Calculated properties

crystal; space group; system; functional; remark; result
C on O's site with added H near the interface of amorphous HfO2 on amorphous InGaZnO4; -; 3.7 Å into the amorphous InGaZnO4 from interface 2; HISS; "one site in one model; includes a wider rearrangement of the stack; an unsure charge correction; the passivant doesn't stay bonded at the defect; its depth differs with its charge; not checked against measurements"; DFT reaction energy of passivation against H2 molecules, E_F at mid-gap in amorphous InGaZnO4 (negative values exothermic) -1.53 eV
molybdenum monocarbide; No. 187; vanadium on the molybdenum site, chemical-potential range limited by precipitation of the pure elements or by vacancies forming spontaneously, without other compounds as competing phases; PBEsol on r²SCAN geometries; not checked against measurements; "heat of solution of bulk vanadium at the Mo-rich limit 0.12 eV; heat of solution of bulk vanadium at the C-rich limit -0.33 eV"
reaction intermediate of In(CH3)3(g) + Si2Cl6(g) → In(SiCl3)(CH3)2(g) + SiCl3CH3(g); -; singlet, whose only reacting bonds are the old Si-Si and the new Si-C; PBE0-D3(BJ)//ωB97X-D3(BJ); not checked against measurements; enthalpy at 298 K with respect to the infinitely separated reactants 31.2 kJ/mol
Ga-Zn-O in the amorphous phase (Ga:Zn at. ratio 1:2); -; "O atom (bonded to 2 Ga and 2 Zn; to 2 Ga and 1 Zn without the defect; 3.23 Å from the defect) at an O vacancy holding one H (charge -1; as H on metal; the missing O was bonded to 1 Ga and 3 Zn; nearest metals Ga at 1.8 Å, Zn at 2.1 Å, Zn at 2.2 Å, Zn at 2.8 Å and Zn at 3.2 Å)"; LAK on r²SCAN geometries; "such values missed their lab check; a learned potential made the glass; metals trap two of the electrons, and in HSE06 such forms are almost never as stable as charge +1; the sign means little, as η is near 1"; ¹⁷O quadrupolar coupling constant C_Q 2.28 MHz
3C-silicon carbide; -; P_{i} center, q = +1, defect density 1×10²⁰ cm⁻³, without phonon-carrier scattering; r²SCAN + T-matrix and Boltzmann transport; "this method missed its lab check on dopants that give free carriers; the defect's scattering is probably a little low; may not be converged in the phonon mesh"; "relative decrease in lattice thermal conductivity κ_L at 300 K 63 %; excess thermal resistivity at 300 K 3.4 m K/kW"
beta-gallium(III) oxide; -; Au_{Ga} center, at the Ga site with 6 O neighbors (average distance 2.00 Å), spin moment 0 μB in the 0 charge state and 1 μB in the -1 charge state; hybrid DFT (HSE06); such energies were too low in their lab check; Franck-Condon photoionization energy for electron release from charge -1 2.32 eV
NH3* → NH2* + H* on Ru(10-15) at a p-cymene precoverage of 0.6 nm⁻²; -; 1.69 nm² cell, cymene: p-cymene; rev-vdW-DF2; "not checked against measurements; the search may have missed a lower arrangement of the layer"; reaction energy for separately adsorbed reactants and products -0.75 eV
amorphous In-Ga oxide (In:Ga = 2:1); -; "O atom (neighbours Ga at 1.84 Å (which has 4 O), In at 2.19 Å (5 O), In at 2.44 Å (5 O), In at 2.44 Å (6 O); 2.33 Å from the defect) at an O vacancy (charge 0; the missing O was bonded to 2 In and 2 Ga; nearest metals Ga at 1.6 Å, In at 2.1 Å, Ga at 2.2 Å, In at 2.4 Å and Ga at 3.4 Å)"; HSE06 ΔSCF on r²SCAN geometries; "not checked against measurements; a learned potential made the glass; the structure isn't a minimum in HSE06"; O 1s core-level binding energy shift relative to the O average in the defect-free film -0.07 eV
wurtzite GaN; P63mc; Ca on Ga's site next to a vacancy of Ga, net spin 1 μB at charge +1 and 0 μB at charge 0; hybrid DFT (HSE06); "the same atoms are lower as another defect; the carrier moves to other atoms on the way, and a lower barrier may exist; such barriers missed their lab check, and real ones can be far lower"; "E_b,p (classical, CC diagram, q = 0 before capture) 0.16 eV; nonradiative hole capture barrier in the Marcus approximation, charge state 0 before capture 0.04 eV"
thermal ALD of Mo2N by sequential Mo(C6H6)2 and then (CH3)3CNH2 exposures on Mo/N-terminated β-phase Mo2N(001); -; doses: 10 Pa for 2 s then 100 Pa for 10 s, with 5 s purges; a mean-field microkinetic model on rev-vdW-DF2 (worse than guessing on published processes); "this model missed its lab check; the model lacks some of a nitride's states, so a lack of growth may be false; the model has no sink for the precursor's carbon, so any that stays limits growth; no growth of Mo2N, with solid C favoured; that may be false, as this functional puts deposition too far uphill; the lack of growth may be false, as a ligand can't leave in the model"; "net Mo loading per cycle at T = 200 °C 0.00 atoms/nm²; net N loading per cycle at T = 200 °C 0.0081 atoms/nm²"
In-Zn-O in the amorphous phase (In:Zn at. ratio 1:3); -; "O atom (neighbours Zn at 1.90 Å (which has 3 O), Zn at 2.01 Å (4 O), Zn at 2.02 Å (4 O), Zn at 2.04 Å (4 O); 2.41 Å from the defect) at an O vacancy (charge +2; the missing O was bonded to 4 Zn; nearest metals Zn at 1.9 Å, Zn at 2.1 Å, Zn at 2.4 Å, Zn at 2.9 Å and Zn at 2.9 Å)"; r²SCAN with a full core hole; "such values missed their lab check; a learned potential made the glass"; "O K-edge XAS onset shift vs. the same atom in the defect-free structure 0.06 eV; O K-edge XAS centroid shift vs. the same atom in the defect-free structure -0.09 eV"
dissociation of adsorbed SiH3N(CH3)2 into adsorbed SiH2N(CH3)2 and adsorbed H on Si-terminated MnP-type RhSi(011) (axes b < a < c) precovered with 12.6 Si atoms/nm²; -; slab area 1.58 × 10⁻¹⁴ cm² per cell; rev-vdW-DF2; the search may have missed a lower arrangement of the layer; "d(Si–H) at the transition state for the bond being cleaved 1.62 angstrom; magnitude of the imaginary vibrational wavenumber at the saddle point, slab kept rigid 159 cm⁻¹; q_Bader(ads) at the TS -0.37 e; zero-point energy correction to the forward activation energy -0.08 eV"
clean (110) surface of rutile-phase SnO2 following HBr adsorption to a coverage of 3.1 molecules/nm²; -; periodic surface cell, 1.29 nm² in area; r²SCAN+rVV10; "from a provisional projection; sensitive to the slab's thickness"; "initial mean ICOHP of intact Sn–O backbonds, surface Sn later bonded to 1 added Br -5.00 eV; avg. ICOHP (Sn–O back bonds, intact), after modification, surface Sn bound to 1 added Br -4.42 eV"
rhombohedral yttrium oxyfluoride; No. 166; Rh_{Y} center; DD-RSH-CAM; -; "zero-phonon line energy E_ZPL for capture of an electron by the defect with charge 0 4.80 eV; relaxation energy E_rel (electron capture, initial charge 0) 2.09 eV; mean phonon energy ħω for electron capture at q = 0 52 meV; classical NMP barrier (e⁻ capture, initial charge state 0) 0.88 eV; luminescence band maximum for radiative capture of an electron by the defect with charge 0 2.71 eV; FWHM at 300 K of the luminescence from electron capture by a centre of charge 0 0.89 eV"
metathesis reaction SiH2(CH3)2 + AlH3 → SiH3CH3 + AlH2(CH3) in the gas phase; -; -; transition-state theory with Eckart tunneling on CCSD(T)//ωB97X-D3(BJ); not checked against measurements; "base-10 logarithm of the limiting high-pressure rate constant k_∞ in cm³ molecule⁻¹ s⁻¹ at 100 °C -26.2; base-10 logarithm of the limiting high-pressure rate constant k_∞ in cm³ molecule⁻¹ s⁻¹ at 200 °C -23.6; base-10 logarithm of the limiting high-pressure rate constant k_∞ in cm³ molecule⁻¹ s⁻¹ at 300 °C -21.8; base-10 logarithm of the limiting high-pressure rate constant k_∞ in cm³ molecule⁻¹ s⁻¹ at 400 °C -20.5"
cubic gallium antimonide; -; (Zn_{Ga}–H_{i}) defect complex, minimum-energy configuration at every charge state; DD-r²SCAN; not checked against measurements; "algebraically smallest eigenvalue of P_ij, the elastic dipole tensor, in the 0 charge state (positive if the crystal expands) 3.4 eV; median of the three elastic dipole tensor eigenvalues for the defect with charge 0 (positive when the crystal tends to expand) 3.4 eV; highest principal component of the elastic dipole tensor, P_max (charge state 0, positive for expansion of the host) 4.6 eV"